r2SCAN+rVV10 gives Ni₂P (P6̄2m) a density of 7.61 g/cc, an E_coh of 4.96 eV atom⁻¹ and a DOS at the Fermi level of 0.632 per eV per atom. Experimentally, it has a density of 7.33 g/cm³ (300 K).